Calculated properties

Ba2Bi2S5 [C2/m, monoclinic] was studied in r²SCAN shifted to the HSE06 gap with spin–orbit coupling, where its computed onset above band gap equals 0.04 eV, its onset of direct absorption at 10 per μm equals 1.69 eV, its direct absorption at 589 nm equals 21 per μm and its efficiency of an ideal solar cell 0.5 μm thick by direct absorption equals 31.7 %.
La2HfVN5 [Cmc2_1, orthorhombic] was studied in r²SCAN, where its bulk over shear modulus equals 2.21, its longitudinal sound speed equals 5.45 km/s, its transverse sound speed equals 2.90 km/s, its mean sound speed equals 3.24 km/s, its Debye temperature equals 397 K and its minimum lattice thermal conductivity equals 1.1 W/(m K).
Within r²SCAN shifted to the HSE06 gap, delafossite CuRhO2 [R-3m] is found to have a computed onset above band gap of 0.76 eV, an onset of direct absorption at 10 per μm of 3.12 eV, a direct absorption at 589 nm of 0.00 per μm and an efficiency of an ideal solar cell 0.5 μm thick by direct absorption of 3.1 %.
EuI2 (europium(II) iodide) [Pnma, orthorhombic] was studied in r²SCAN+rVV10, where its distance to the next valence band of its spin equals 0.00 eV and its distance to the valence top of the other spin equals 2.44 eV.